Simulation summary

When cleavage along the (101) plane of silicon dioxide (SiO2) [P4_12_12] (α-cristobalite structure, cut between atomic planes 0.43 Å apart, with O outermost on both sides) is calculated with r2SCAN+rVV10 on r2SCAN geometries (remark: not checked against measurements), the unrelaxed cleavage energy (total for both faces) is 4.85 J/m2 and the σ_max of the rigid traction–separation curve (estimated at the r²SCAN peak position) is 38.6 GPa. When cleavage on the (10-11) plane of MoSi2 [P6222] (C40 structure, a cut that shares one atomic plane's atoms between the two sides, with Si outermost on both sides) is calculated with r2SCAN (remark: not checked against measurements; r2SCAN probably overstates the clean faces' magnetism; treated as a metal, though r2SCAN gives it a small gap; this cut was chosen for its relaxed work, and a flat one may break fewer bonds), the unrelaxed cleavage energy (total for both faces) is 4.77 J/m2, the maximum traction under rigid separation is 36.2 GPa, the opening displacement at peak traction is 0.55 angstrom and the unrelaxed cleavage energy per broken bond is 0.52 eV. When cleavage along the (100) plane of titanium disilicide (TiSi2) [Cmcm] (C49 structure, axes a < c < b, a cut that shares one atomic plane's atoms between the two sides, with 1 Ti and 1 Si per cell outermost on one side and 1 Ti and 3 Si per cell on the other) is calculated with r2SCAN+rVV10 on r2SCAN geometries (remark: not checked against measurements; r2SCAN probably overstates the clean faces' magnetism; this cut was chosen for its relaxed work, and a flat one may break fewer bonds), the unrelaxed cleavage energy (total for both faces) is 4.99 J/m2 and the σ_max of the rigid traction–separation curve (estimated at the r²SCAN peak position) is 31.3 GPa. We ran RPBE on rescaled r2SCAN geometries on cleavage along the (10-10) plane of Ti2AlC [P6_3/mmc] (MAX-phase structure, a corrugated cut whose sides interlock by 0.88 Å, with Al outermost on both sides) (remark: not checked against measurements; may be of another magnetic state; this cut was chosen for its relaxed work, and a flat one may break fewer bonds) and found that its unrelaxed cleavage energy (total for both faces) is 3.79 J/m2 and its σ_max of the rigid traction–separation curve (estimated at the r²SCAN peak position) is 27.7 GPa.